Computed values

## In0.625Al0.0625Ga0.3125Sb/AlSb on AlSb(001)
HSE06 + spin-orbit coupling results
electron barrier from In0.625Al0.0625Ga0.3125Sb into AlSb: 0.645 eV
hole barrier from In0.625Al0.0625Ga0.3125Sb into AlSb: 0.587 eV
calculated bandgap of In0.625Al0.0625Ga0.3125Sb: 0.311 eV
calculated bandgap of AlSb: 1.54 eV

## AlSb–Al0.1875Ga0.8125Sb heterointerface, pseudomorphic on AlSb(001)
HSE06 + spin-orbit coupling results
electron barrier from AlSb into Al0.1875Ga0.8125Sb: -0.436 eV
hole barrier from AlSb into Al0.1875Ga0.8125Sb: -0.415 eV
calculated bandgap of AlSb: 1.54 eV
calculated bandgap of Al0.1875Ga0.8125Sb: 0.691 eV

## Al0.6875Ga0.3125P/Al0.4375Ga0.5625P on GaP(110)
HSE06 + spin-orbit coupling results
electron barrier from Al0.6875Ga0.3125P into Al0.4375Ga0.5625P: 0.148 eV
hole barrier from Al0.6875Ga0.3125P into Al0.4375Ga0.5625P: -0.141 eV
calculated bandgap of Al0.6875Ga0.3125P: 2.19 eV
calculated bandgap of Al0.4375Ga0.5625P: 2.20 eV

## Al0.875Ga0.125As–AlAs0.875P0.125 heterointerface, pseudomorphic on GaAs(001)
HSE06 + spin-orbit coupling results
electron barrier from Al0.875Ga0.125As into AlAs0.875P0.125: -0.120 eV
hole barrier from Al0.875Ga0.125As into AlAs0.875P0.125: 0.129 eV
calculated bandgap of Al0.875Ga0.125As: 1.96 eV
calculated bandgap of AlAs0.875P0.125: 1.97 eV

## In0.1875Al0.125Ga0.6875As0.875P0.125–In0.125Al0.8125Ga0.0625As heterointerface, pseudomorphic on In0.25Al0.75As(001)
HSE06 + spin-orbit coupling results
electron barrier from In0.1875Al0.125Ga0.6875As0.875P0.125 into In0.125Al0.8125Ga0.0625As: 0.354 eV
hole barrier from In0.1875Al0.125Ga0.6875As0.875P0.125 into In0.125Al0.8125Ga0.0625As: 0.340 eV
calculated bandgap of In0.1875Al0.125Ga0.6875As0.875P0.125: 1.17 eV
calculated bandgap of In0.125Al0.8125Ga0.0625As: 1.87 eV

## GaAs–Hg0.5Zn0.5S heterointerface, pseudomorphic on GaAs(110)
HSE06 + spin-orbit coupling results
remark: this method failed a lab check: barrier for electrons
electron barrier from GaAs into Hg0.5Zn0.5S: -0.752 eV

## GaAs0.125P0.875/GaAs0.75P0.25 on GaP(110)
HSE06 + spin-orbit coupling results
electron barrier from GaAs0.125P0.875 into GaAs0.75P0.25: -0.215 eV
hole barrier from GaAs0.125P0.875 into GaAs0.75P0.25: -0.495 eV
calculated bandgap of GaAs0.125P0.875: 2.09 eV
calculated bandgap of GaAs0.75P0.25: 1.38 eV

## GaP–Hg0.1875Zn0.8125S heterointerface, pseudomorphic on GaP(110)
HSE06 + spin-orbit coupling results
remark: this method failed a lab check: barrier for electrons
electron barrier from GaP into Hg0.1875Zn0.8125S: -0.423 eV

## Al0.375Ga0.625N–Al0.0625Ga0.9375N heterointerface, pseudomorphic on ZnO(0001)
HSE06 + spin-orbit coupling results
electron barrier from Al0.375Ga0.625N into Al0.0625Ga0.9375N: -0.354 eV
calculated bandgap of Al0.375Ga0.625N: 3.63 eV
calculated bandgap of Al0.0625Ga0.9375N: 3.14 eV

## Si0.34375Ge0.65625–Si0.90625Ge0.09375 heterointerface, pseudomorphic on Si0.625Ge0.375(001)
HSE06 + spin-orbit coupling results
electron barrier from Si0.34375Ge0.65625 into Si0.90625Ge0.09375: -0.399 eV
hole barrier from Si0.34375Ge0.65625 into Si0.90625Ge0.09375: 0.451 eV
calculated bandgap of Si0.34375Ge0.65625: 0.851 eV
calculated bandgap of Si0.90625Ge0.09375: 0.902 eV

## Si–Si0.9375Ge0.0625 heterointerface, pseudomorphic on Si0.5Ge0.5(001)
HSE06 + spin-orbit coupling results
electron barrier from Si into Si0.9375Ge0.0625: 0.0466 eV
hole barrier from Si into Si0.9375Ge0.0625: -0.0298 eV
calculated bandgap of Si: 0.793 eV
calculated bandgap of Si0.9375Ge0.0625: 0.809 eV

## Si–Si0.84375Ge0.15625 heterointerface, pseudomorphic on Si(110)
HSE06 + spin-orbit coupling results
electron barrier from Si into Si0.84375Ge0.15625: 0.0413 eV
hole barrier from Si into Si0.84375Ge0.15625: -0.171 eV
calculated bandgap of Si: 1.12 eV
calculated bandgap of Si0.84375Ge0.15625: 0.993 eV

## GaAs0.9375P0.0625–Al0.1875Ga0.8125As0.125P0.875 heterointerface, pseudomorphic on GaAs(001)
HSE06 + spin-orbit coupling results
electron barrier from GaAs0.9375P0.0625 into Al0.1875Ga0.8125As0.125P0.875: 0.00777 eV
hole barrier from GaAs0.9375P0.0625 into Al0.1875Ga0.8125As0.125P0.875: 0.331 eV
calculated bandgap of GaAs0.9375P0.0625: 1.35 eV
calculated bandgap of Al0.1875Ga0.8125As0.125P0.875: 1.69 eV

## Al0.3125Ga0.6875As0.5625P0.4375–AlAs heterointerface, pseudomorphic on AlP0.8125Sb0.1875(001)
HSE06 + spin-orbit coupling results
electron barrier from Al0.3125Ga0.6875As0.5625P0.4375 into AlAs: -0.259 eV
hole barrier from Al0.3125Ga0.6875As0.5625P0.4375 into AlAs: 0.183 eV
calculated bandgap of Al0.3125Ga0.6875As0.5625P0.4375: 1.96 eV
calculated bandgap of AlAs: 1.88 eV

## GaSb–Cd0.625Mg0.375S0.1875Se0.8125 heterointerface, pseudomorphic on GaSb(110)
HSE06 + spin-orbit coupling results
remark: this method failed a lab check: barrier for electrons
electron barrier from GaSb into Cd0.625Mg0.375S0.1875Se0.8125: -0.398 eV

## Si0.03125Ge0.96875–Si0.25Ge0.75 heterointerface, pseudomorphic on Si0.25Ge0.75(001)
HSE06 + spin-orbit coupling results
electron barrier from Si0.03125Ge0.96875 into Si0.25Ge0.75: -0.0373 eV
hole barrier from Si0.03125Ge0.96875 into Si0.25Ge0.75: 0.223 eV
calculated bandgap of Si0.03125Ge0.96875: 0.739 eV
calculated bandgap of Si0.25Ge0.75: 0.925 eV

## GaP0.25Sb0.75/In0.875Ga0.125As0.1875P0.8125 on InP(001)
HSE06 + spin-orbit coupling results
electron barrier from GaP0.25Sb0.75 into In0.875Ga0.125As0.1875P0.8125: -0.514 eV
hole barrier from GaP0.25Sb0.75 into In0.875Ga0.125As0.1875P0.8125: 0.842 eV
calculated bandgap of GaP0.25Sb0.75: 0.858 eV
calculated bandgap of In0.875Ga0.125As0.1875P0.8125: 1.19 eV

## Si/Si0.0625Ge0.9375 on Ge(001)
HSE06 + spin-orbit coupling results
electron barrier from Si into Si0.0625Ge0.9375: 0.773 eV
hole barrier from Si into Si0.0625Ge0.9375: -0.482 eV
calculated bandgap of Si: 0.469 eV
calculated bandgap of Si0.0625Ge0.9375: 0.760 eV

## In0.6875Al0.3125As0.4375P0.5625–InP heterointerface, pseudomorphic on InP(001)
HSE06 + spin-orbit coupling results
electron barrier from In0.6875Al0.3125As0.4375P0.5625 into InP: -0.216 eV
hole barrier from In0.6875Al0.3125As0.4375P0.5625 into InP: 0.0910 eV
calculated bandgap of In0.6875Al0.3125As0.4375P0.5625: 1.51 eV
calculated bandgap of InP: 1.38 eV

## Cd0.125Zn0.875O–ZnO heterointerface, pseudomorphic on Cd0.125Zn0.875O(10−10)
HSE06 + spin-orbit coupling results
electron barrier from Cd0.125Zn0.875O into ZnO: 0.254 eV
calculated bandgap of Cd0.125Zn0.875O: 2.13 eV
calculated bandgap of ZnO: 2.40 eV

## Si–Si0.03125Ge0.96875 heterointerface, pseudomorphic on Si0.6875Ge0.3125(001)
HSE06 + spin-orbit coupling results
electron barrier from Si into Si0.03125Ge0.96875: 0.570 eV
hole barrier from Si into Si0.03125Ge0.96875: -0.853 eV
calculated bandgap of Si: 0.918 eV
calculated bandgap of Si0.03125Ge0.96875: 0.635 eV

## In0.625Al0.375As/In0.1875Al0.1875Ga0.625As0.8125Sb0.1875 on In0.3125Al0.6875As(001)
HSE06 + spin-orbit coupling results
electron barrier from In0.625Al0.375As into In0.1875Al0.1875Ga0.625As0.8125Sb0.1875: 0.0706 eV
hole barrier from In0.625Al0.375As into In0.1875Al0.1875Ga0.625As0.8125Sb0.1875: -0.248 eV
calculated bandgap of In0.625Al0.375As: 1.17 eV
calculated bandgap of In0.1875Al0.1875Ga0.625As0.8125Sb0.1875: 0.997 eV

## Zn0.375Cd0.625Se–Zn0.5625Mg0.4375Se heterointerface, pseudomorphic on InP(001)
HSE06 + spin-orbit coupling results
electron barrier from Zn0.375Cd0.625Se into Zn0.5625Mg0.4375Se: 0.722 eV
hole barrier from Zn0.375Cd0.625Se into Zn0.5625Mg0.4375Se: 0.305 eV
calculated bandgap of Zn0.375Cd0.625Se: 1.62 eV
calculated bandgap of Zn0.5625Mg0.4375Se: 2.64 eV

## Al0.3125Ga0.6875N–Al0.25Ga0.75N heterointerface, pseudomorphic on GaN(0001)
HSE06 + spin-orbit coupling results
electron barrier from Al0.3125Ga0.6875N into Al0.25Ga0.75N: -0.0729 eV
calculated bandgap of Al0.3125Ga0.6875N: 3.80 eV
calculated bandgap of Al0.25Ga0.75N: 3.68 eV

## In0.1875Al0.125Ga0.6875As–Al0.25Ga0.75As0.125P0.875 heterointerface, pseudomorphic on GaAs(001)
HSE06 + spin-orbit coupling results
electron barrier from In0.1875Al0.125Ga0.6875As into Al0.25Ga0.75As0.125P0.875: 0.0810 eV
hole barrier from In0.1875Al0.125Ga0.6875As into Al0.25Ga0.75As0.125P0.875: 0.406 eV
calculated bandgap of In0.1875Al0.125Ga0.6875As: 1.23 eV
calculated bandgap of Al0.25Ga0.75As0.125P0.875: 1.72 eV

## Si0.6875Ge0.25Sn0.0625–Si0.875Sn0.125 heterointerface, pseudomorphic on Ge(001)
HSE06 + spin-orbit coupling results
electron barrier from Si0.6875Ge0.25Sn0.0625 into Si0.875Sn0.125: -0.0657 eV
hole barrier from Si0.6875Ge0.25Sn0.0625 into Si0.875Sn0.125: 0.0327 eV
calculated bandgap of Si0.6875Ge0.25Sn0.0625: 0.667 eV

## β-Ga2O3–β-Al0.75In0.25GaO3 heterointerface, pseudomorphic on β-Al0.25Ga1.75O3(−201)
a dielectric-dependent hybrid + spin-orbit coupling results
electron barrier from β-Ga2O3 into β-Al0.75In0.25GaO3: 0.518 eV
calculated bandgap of β-Ga2O3: 5.12 eV
calculated bandgap of β-Al0.75In0.25GaO3: 5.57 eV

## Al0.25Ga0.75As–In0.375Ga0.625As heterointerface, pseudomorphic on GaAs(001)
HSE06 + spin-orbit coupling results
electron barrier from Al0.25Ga0.75As into In0.375Ga0.625As: -0.508 eV
hole barrier from Al0.25Ga0.75As into In0.375Ga0.625As: -0.292 eV
calculated bandgap of Al0.25Ga0.75As: 1.62 eV
calculated bandgap of In0.375Ga0.625As: 0.823 eV

## Al0.25Ga0.75As0.6875P0.3125–GaAs0.8125P0.1875 heterointerface, pseudomorphic on GaAs(001)
HSE06 + spin-orbit coupling results
electron barrier from Al0.25Ga0.75As0.6875P0.3125 into GaAs0.8125P0.1875: -0.219 eV
hole barrier from Al0.25Ga0.75As0.6875P0.3125 into GaAs0.8125P0.1875: -0.177 eV
calculated bandgap of Al0.25Ga0.75As0.6875P0.3125: 1.86 eV
calculated bandgap of GaAs0.8125P0.1875: 1.46 eV

## Zn0.5625Cd0.4375Se–Zn0.125Mg0.875Se heterointerface, pseudomorphic on InP(110)
HSE06 + spin-orbit coupling results
electron barrier from Zn0.5625Cd0.4375Se into Zn0.125Mg0.875Se: 0.795 eV
hole barrier from Zn0.5625Cd0.4375Se into Zn0.125Mg0.875Se: 0.744 eV
calculated bandgap of Zn0.5625Cd0.4375Se: 1.76 eV
calculated bandgap of Zn0.125Mg0.875Se: 3.30 eV

## Al0.8125Ga0.1875P–GaP heterointerface, pseudomorphic on GaP(110)
HSE06 + spin-orbit coupling results
electron barrier from Al0.8125Ga0.1875P into GaP: 0.495 eV
hole barrier from Al0.8125Ga0.1875P into GaP: -0.473 eV
calculated bandgap of Al0.8125Ga0.1875P: 2.20 eV
calculated bandgap of GaP: 2.22 eV

## BaTiO3/SrHf0.75Ti0.25O3 on KTaO3(001)
a dielectric-dependent hybrid + spin-orbit coupling results
remark: this method failed a lab check: barrier for electrons
electron barrier from BaTiO3 into SrHf0.75Ti0.25O3: 1.20 eV